Simulation summary

Task: estimate the HSE result for LaYAl2O6 (Pmma) (Pmma order with 33% unlike pairs) (remark: doubtful: it includes the strain energy of another functional's geometry).
Answer: total energy with respect to the Imm2-ordered phase 0.838 meV per atom